Calculated properties

compound & space group & theory & remark & relative total energy (P4/nmm phase taken as zero) [meV per atom] \\
\hline
CoNi & Pm3̄m, #221 & PBEsol+SOC & doubtful: it includes the strain energy of another functional's geometry & 177.0 \\